Calculated properties

hydroxylated hexagonal La2O3(0001) (10.0 OH/nm²), tricarbonyl(trimethylenemethane)ruthenium adsorbed on a full inhibitor layer of aniline (bound by aniline + OH* → C6H6N* + H2O; 3.3 per nm²), less one molecule per cell,, 1.20 nm² cell / r2SCAN+rVV10 (remark: the slab has a lower form; the surface has many forms, and lower ones may exist) / shortest distance from the molecule's H to an inhibitor's H: 2.00 Å / height of the precursor's Ru above the undisturbed layer's top heavy atom: 0.4 Å / net Bader charge of the adsorbed molecule: -0.04 e
bare W(110), tetrakis(ethylmethylamido)hafnium adsorbed on a full inhibitor layer of butanethiol (bound by BuSH → C4H9S* + ½ H2; 6.1 per nm²), less one molecule per cell,, 1.48 nm² cell / r2SCAN+rVV10 (remark: the reference layer relaxed to a lower form) / shortest distance from the molecule's H to an inhibitor's H: 2.24 Å / height of the precursor's Hf above the undisturbed layer's top heavy atom: 3.6 Å / net Bader charge of the adsorbed molecule: 0.01 e
clean Cu(111) surface, dicarbonyl(cyclopentadienyl)(ethyl)ruthenium adsorbed on a full inhibitor layer of aniline (bound by aniline → C6H6N* + ½ H2; 5.4 per nm²), 1.48 nm² cell / r2SCAN+rVV10 / shortest distance from the molecule's H to an inhibitor's H: 2.13 Å / height of the precursor's Ru above the undisturbed layer's top heavy atom: 4.0 Å / net Bader charge of the adsorbed molecule: -0.01 e
bare Ru(0001), tris(dimethylamino)silane adsorbed on a full inhibitor layer of butanethiol (bound by BuSH → C4H9S* + ½ H2; 5.7 per nm²), less one molecule per cell,, 1.57 nm² cell / r2SCAN+rVV10 / shortest distance from the molecule's H to an inhibitor's H: 2.15 Å / height of the precursor's Si above the undisturbed layer's top heavy atom: 1.8 Å / net Bader charge of the adsorbed molecule: 0.00 e
Si(100)-(2×1), with one NH2 and one H on each dimer, and every NH2 on the same side of the row, bis(ethylcyclopentadienyl)ruthenium adsorbed on a full inhibitor layer of butanethiol (bound by BuSH + NH2* → C4H9S* + NH3; 3.4 per nm²), 1.18 nm² cell / r2SCAN+rVV10 / shortest distance from the molecule's H to an inhibitor's H: 2.29 Å / height of the precursor's Ru above the undisturbed layer's top heavy atom: 2.6 Å
amorphous SiO2 with 4.1 OH per 100 Å² of surface, tricarbonyl(trimethylenemethane)ruthenium adsorbed on a full inhibitor layer of phenylphosphonic acid (bound by PhPO3H2 + OH* → PC6H6O3* + H2O; 3.4 per nm²), 1.45 nm² cell / r2SCAN+rVV10 (remark: one patch of a glass that a learned potential made; the slab has a lower form) / shortest distance from the molecule's H to an inhibitor's H: 2.22 Å / height of the precursor's Ru above the undisturbed layer's top heavy atom: 1.7 Å / net Bader charge of the adsorbed molecule: 0.00 e